DFT results

With r²SCAN-D4/SMD//B3LYP-D4 with no outer waters, we obtain for the aqueous half-reaction [MoOF4(OH)]⁻ + H⁺ + e⁻ ⇌ [MoOF4(H2O)]⁻ (remark: the same calculation in ωB97M-V/SMD missed its lab check; the method's mean absolute error on like measurements is 0.26 V) a standard potential E° vs. SHE of 0.33 V.
Calculations on the one-electron reduction of [Ir(OH)₃(H₂O)₃]⁺ to [Ir(OH)₃(H₂O)₃] in aqueous solution with ωB97M-V/C-PCM//B3LYP-D4 with no outer waters and a literature proton hydration energy (remark: the same calculation in ωB97M-V/SMD missed its lab check) yield a standard potential E° vs. SHE of 0.94 V.
Calculations on the aqueous half-reaction [MoOF3(OH)(H2O)]⁻ + H⁺ + e⁻ ⇌ [MoF3(OH)2(H2O)]⁻ with ωB97M-V/SMD//B3LYP-D4 with 12 explicit outer waters (remark: the method's mean absolute error on like measurements is 0.19 V) yield a standard potential E° vs. SHE of -0.21 V.
With LC-ωPBE-D3(BJ)/SMD//B3LYP-D4 with no outer waters and a literature proton hydration energy, we obtain for the one-electron reduction of [CoCl₂(H₂O)₄]⁺ to [CoCl₂(H₂O)₄] in aqueous solution (remark: the same calculation in ωB97M-V/SMD missed its lab check; the method's mean absolute error on like measurements is 0.44 V; a closed shell was kept, though an open one is lower) a standard potential E° vs. SHE of 2.07 V.
With ωB97M-V/SMD//B3LYP-D4 with no outer waters, we obtain for the electrochemical reduction of [SnCl(OH)₄(H₂O)]⁻(aq) to [SnCl(OH)₂]⁻(aq) + 3 H₂O by 2 e⁻ and 2 H⁺ (remark: this method missed its lab check; the method's mean absolute error on like measurements is 0.49 V) a standard potential E° vs. SHE of 0.31 V.
Calculations on the aqueous half-reaction [Au(OH)3(H2O)] + 2 H⁺ + 2 e⁻ ⇌ [Au(OH)(H2O)] + 2 H2O with r²SCAN-D4/SMD//B3LYP-D4 with 12 explicit outer waters (remark: the method's mean absolute error on like measurements is 0.30 V) yield a standard potential E° vs. SHE of 0.97 V.
With LC-ωPBE-D3(BJ)/SMD//B3LYP-D4 with no outer waters, we obtain for the aqueous half-reaction [RuF2(OH)3(H2O)]⁻ + H⁺ + e⁻ ⇌ [RuF2(OH)2(H2O)2]⁻ (remark: the same calculation in ωB97M-V/SMD missed its lab check; the method's mean absolute error on like measurements is 0.44 V) a standard potential E° vs. SHE of 0.34 V.
Calculations on the one-electron reduction of [Ru(OH)₂(H₂O)₄]⁺ to [Ru(OH)₂(H₂O)₄] in aqueous solution with r²SCAN-D4/SMD//B3LYP-D4 with no outer waters and a literature proton hydration energy (remark: the same calculation in ωB97M-V/SMD missed its lab check; the method's mean absolute error on like measurements is 0.26 V) yield a standard potential E° vs. SHE of -1.25 V.